ZrAl [Cmcm], aluminum vacancy / r2SCAN + transition-state theory with r2SCAN vibrations (remark: this method missed its lab check on diffusion in compounds; uses lower magnetic states in which it wasn't relaxed) / base-10 logarithm of the c-axis defect diffusivity in cm²/s at 300 °C -12.0